We ran r2SCAN-D4//ωB97X-D3(BJ) on the gas-phase ion-pair formation e⁻ + AlH(OH) → Al(OH)⁺ + H⁻ + e⁻ (remark: not checked against measurements) and found that its minimum energy thermochemically required for the reaction at 0 K is 9.74 eV.

We ran rev-vdW-DF2 on an ordered monolayer of the sulfonic acid C4H10O3S (R-SO3H → RSO3* + ½ H2, R = butyl) on clean cobalt (0001) surface (molecular coverage 3.81 nm⁻², 1 per periodic cell) and found that its total number of gauche linkages in the tails is 0 per cell, its average number of bonds to the surface is 2 per molecule and its average O–Co bond length (molecule–surface) is 2.00 Å.

When MoCl5 adsorbed on a full inhibitor layer of butylphosphonic acid (bound by BuPO3H2 → PC4H10O3* + H*; 3.8 per nm²), less one molecule per cell, on pristine C54-TiSi2(001) (supercell area 1.57 nm², p_gas = 10 Pa) is calculated with transition-state theory on optB88-vdW//r2SCAN+rVV10 (remark: not checked against measurements; the adsorbed precursor is ionized, so this holds only at about one per cell; the slab has a lower form; with estimated vibrations), the log10 θeq of the intact molecule at 400 °C, neglecting reactions is 0.0.

We ran r2SCAN+rVV10 on a free-standing (111) slab of polar orthorhombic (Pca21) HfO2 with 5 cation layers (biaxially strained by -1.5%, bare surfaces, polar axis [001]) (remark: not checked against measurements) and found that its mean nearest-neighbor cation–anion distance in cation layer 1 from the polarization's positive face is 2.103 Å, its mean nearest-neighbor cation–anion distance in cation layer 2 from the polarization's positive face is 2.112 Å, its mean nearest-neighbor cation–anion distance in cation layer 3 from the polarization's positive face is 2.112 Å, its mean nearest-neighbor cation–anion distance in cation layer 4 from the polarization's positive face is 2.113 Å and its mean nearest-neighbor cation–anion distance in cation layer 5 from the polarization's positive face is 2.095 Å.

We ran r2SCAN meta-GGA on Cu on Mo's site in α-MoSi2 (I4/mmm) (remark: not checked against measurements) and found that its algebraically smallest eigenvalue of Pij, the elastic dipole tensor (positive if the crystal expands) is -3.0 eV, its P2, elastic dipole tensor eigenvalue with P1 ≤ P2 ≤ P3 (positive for expansion) is 1.7 eV and its largest eigenvalue of the defect force-dipole tensor (positive when the defect expands the lattice) is 1.7 eV.

We ran transition-state theory on HSE06-D3(BJ)//r2SCAN+rVV10 on the reaction O-H* + MoCl5 → O-MoCl4* + HCl at a full inhibitor layer of aniline (bound by aniline + OH* → C6H6N* + H2O; 2.7 per nm²) on amorphous TiO2 with 4.1 OH/nm² (supercell area 1.46 nm², p_gas = 10 Pa) (remark: not checked against measurements; from a constrained structure, not a true saddle; its electronic state is in doubt; one patch of a glass that a learned potential made; the products lie above the transition state; with estimated vibrations) and found that its common logarithm of the forward reaction rate coefficient (per second, from the adsorbed state) at 400 °C is 6.2.

When a two-atom system of uncharged K and Ti in free space (energetically most favorable electronic state identified) is calculated with scalar-relativistic r2SCAN, the energy separation of the two lowest-lying electronic configurations found at an internuclear distance of 1.2 Å is 0.50 eV, the energy separation of the two lowest-lying electronic configurations found at an internuclear distance of 1.3 Å is 0.66 eV, the energy separation of the two lowest-lying electronic configurations found at an internuclear distance of 1.4 Å is 0.57 eV, the energy separation of the two lowest-lying electronic configurations found at an internuclear distance of 1.5 Å is 0.61 eV, the energy separation of the two lowest-lying electronic configurations found at an internuclear distance of 1.6 Å is 0.65 eV and the energy separation of the two lowest-lying electronic configurations found at an internuclear distance of 1.8 Å is 0.75 eV.

When orthorhombic PtF6 (Pnma) is calculated with r2SCAN+rVV10//rev-vdW-DF2 (remark: open d shells are described poorly without a U; only collinear orders in a small cell were searched), the net moment m per formula unit is 2 μB and the maximum atomic magnetic moment μ_max is 0.85 μB.

We ran HSE06 on r2SCAN geometries on an O atom (bonded to 2 In, 1 Ga and 1 Zn; to 1 In, 1 Ga and 1 Zn without the defect; 3.99 Å from the defect) at an O vacancy holding one H (charge -1; as H on metal; the missing O was bonded to 1 In, 2 Ga and 1 Zn; nearest metals Ga at 2.0 Å, Zn at 2.0 Å, Ga at 2.2 Å, In at 2.4 Å and Zn at 3.3 Å) in amorphous InGaZnO4 (remark: such values missed their lab check; a learned potential made the glass; it may ionize in a larger cell; metals trap two of the electrons, and in HSE06 such forms are almost never as stable as charge +1) and found that its nuclear quadrupole coupling constant C_Q of ¹⁷O is 3.29 MHz.

We ran ωB97M-V with measured sublimation enthalpies and rev-vdW-DF2's formation energy of the solid on the reaction Cu(hfac)2(g) + 6 Al(CH3)2Cl(g) → CuAl(s) + 2 Al(hfac)(CH3)2(g) + 3 Al(CH3)Cl2(g) + 5 CH3(g) (hfac: hexafluoroacetylacetonate) (remark: this method missed its lab check) and found that its reaction enthalpy at 298 K is 4.09 eV.

When β-Ga2O3:F (C2/m) with [F] = 1.6×10²¹ cm⁻³ (2.78% of the O sites) (uncharged dopants in a regular array, each next to 3 gallium atoms (1 in tetrahedral positions), r2SCAN lattice as before doping, mirror-only site symmetry, SOC ignored) is calculated with TASK on r2SCAN geometries (remark: the same calculation in HSE06 missed its lab check; another form is close in energy, and other methods may prefer it), the EF − EV is 5.210 eV, the doping-induced increase in optical bandgap is 1.167 eV, the optical (conductivity) effective mass of electrons is 0.494 m_e and the ωp (unscreened) is 2.10 eV.

We ran RPBE//rev-vdW-DF2 on the reaction Ta(NH2)F4* → Ta(NH)F4* + H* on N-terminated ε-TaN(10-11) (remark: this method puts whole depositions too far uphill) and found that its reaction energy with each species adsorbed separately is -0.73 eV.

When the reaction P-O + H2 → P-H + H-O of one molecule with one P-O bond in BPSG (Si28B6P4O75 model, Si:B:P = 14:3:2) (at one 1.58 Å bond picked for a low transition state, with the attacked P bonded to 4 O, and the leaving O to 1 P and 1 Si at an angle of 122° to the bond, before the molecule comes) is calculated with r2SCAN+rVV10 (remark: the glass is a bond-switching model), the QTAIM charge of the attacked P center is 3.74 e and the Bader charge on the leaving O atom is -1.59 e.

When an ordered monolayer of the thiol C6H6S (R-SH → RS* + ½ H2, R = phenyl) on bare Ru(0001) (3.17 molecules per nm², 1 per cell) is calculated with optB88-vdW on rev-vdW-DF2 geometries (remark: not checked against measurements; noisy by about 0.05 eV), the WF of the uncoated surface is 5.32 eV.

We ran ωB97M(2)//PBE0-D3(BJ) on the gas-phase reaction GaH2(nPr) → GaH3 + propene (remark: the same calculation in ωB97M-V missed its lab check) and found that its enthalpy of activation, ΔH‡, at T = 298 K for one step is 124.3 kJ mol⁻¹.

We ran r2SCAN-D4/SMD//B3LYP-D4 on the wet-etch reaction in which liquid water breaks the Si-Si bond of silicon modeled as a Si(SiH3)2(OH)-SiH3 cluster (neat H₂O, associative path, 4 added explicit H₂O) (remark: this method missed its lab check; in ωB97M-V/SMD it lies below a neighboring minimum, so is no barrier from that side) and found that its G(TS2) − G(separated reactants) for H transfer at 25 °C is 86.2 kJ mol⁻¹ and its Gibbs energy ΔG of the 2-fold H-transfer transition state TS4 referenced to the separate reactants at 25 °C is 75.1 kJ mol⁻¹.

We ran r2SCAN meta-GGA on Mg diffusing by the vacancy mechanism in cubic nickel monoaluminide (Pm-3m, no. 221) (Al-site substitutional–vacancy pair, vacancy also on the Al site) (remark: this method missed its lab check; an upper bound) and found that its extrinsic diffusion activation energy (fixed vacancy concentration) is 2.04 eV.

We ran r2SCAN+rVV10 on a C atom (in C9H24HfN3; bonded to 3 H and N; C-N 1.46 Å; one of 2 alike) of the adsorbed product of the step O-H* + Hf(NEtMe)4 → O-Hf(NEtMe)3* + HNEtMe on bixbyite-phase In2O3(111) after hydroxylation, with 3.4 OH/nm² in bridging positions (adsorbed at an areal density of 0.56/nm²) (remark: the product may have lower forms) and found that its d_min(C–H) is 1.09 Å, its largest bonded C–H distance is 1.10 Å and its Δz above the uppermost heavy atom of the adsorbate-free surface is 2.7 Å.

When an O atom (in C3H6O2; bonded to C, and to Si of the surface) of reacted EtCOOH (inserted into a surface Si-Si bond) on chlorine-passivated Si(100)-2×1 surface with a single Cl on every dimer atom (adsorbed at an areal density of 0.85/nm²) is calculated with HSE06 ΔSCF on r2SCAN+rVV10 geometries (remark: not checked against measurements; other products may be lower), the core-level O 1s binding-energy shift (relative to O bonded to C in gaseous EtCOOH) is -0.86 eV.

When a Zn atom (bonded to 4 O at 1.89 to 2.16 Å) in amorphous oxide with a metal composition of In:Ga:Zn = 3:1:2 (defect-free quenched configuration #7) is calculated with r2SCAN with semicore states (remark: such values missed their lab check; a learned potential made the glass; the sign means little, as η is near 1), the electric quadrupole interaction constant C_Q(⁶⁷Zn) is -30.5 MHz.

When one Cl atom on free-standing monolayer h-BN with a divacancy is calculated with RPBE-D3(0) on r2SCAN+rVV10 geometries (remark: r2SCAN+rVV10 missed the one such barrier measured; bonds of the sheet break open; partly strain, at r2SCAN+rVV10's lattice constant), the energy of the penetration transition state with respect to the isolated atom is -2.75 eV, the energy relative to ½ Cl2 (at the transition state for passing through) is -1.45 eV and the energy relative to an adatom on the pristine sheet (at the transition state for passing through) is -2.13 eV.

When Ruddlesden-Popper-type Ba2HfO4 ((001) film, -2% epitaxial strain, I4/mmm structure) is calculated with r2SCAN+rVV10 (remark: not checked against measurements), the mean bond distance around Ba is 2.842 Å, the shortest Ba–ligand distance is 2.663 Å, the effective coordination number of Ba is 8.8, the maximum Ba displacement from the ideal position is 0.09 Å, the mean bond distance around Hf is 2.059 Å and the shortest Hf–ligand distance is 2.035 Å.

When the third transition state in the aqueous cleavage of the Si-N bond of Si(NH2)2F-NHSiH3 (a cluster model of silicon nitride) by acid hydrolysis with H3O⁺ (6 further explicit waters, etchant at 1 mol/L, associative path; at this point: 2 H transfers) is calculated with B3LYP-D4/C-PCM, the internuclear distance of the scissile Si–N bond to the leaving group is 1.721 Å and the magnitude of the imaginary vibrational frequency is 882 cm⁻¹.

When the addition reaction CrO2Cl2 + CH3OH → CrO(CH3O)(OH)Cl2 in the gas phase is calculated with transition-state theory with Eckart tunneling on PW6B95-D3(BJ)//ωB97X-D3(BJ) (remark: not checked against measurements; may be far slower at low pressure), the log10 rate constant (cm3 molecule-1 s-1, 100 °C, high-P limit) is -32.0, the log10 rate constant (cm3 molecule-1 s-1, 200 °C, high-P limit) is -28.4, the log10 rate constant (cm3 molecule-1 s-1, 300 °C, high-P limit) is -25.9 and the log10 rate constant (cm3 molecule-1 s-1, 400 °C, high-P limit) is -24.2.